Calculated properties

Within r2SCAN+rVV10, Ag₂AuAsSe₄ (space group I-4) is found to have a wavelength (dip in reflectance) of 740 nm and a reflectance (dip in reflectance) of 24 %.

Within r²SCAN, YAuAl₄Ge₂ (space group R-3m) is found to have an elastic constant (C11) of 174 GPa, an elastic constant (C12) of 63.8 GPa, an elastic constant (C13) of 47.0 GPa, an elastic constant (C33) of 164 GPa, an elastic constant (C44) of 53.8 GPa and an elastic constant (C14) of 11.6 GPa.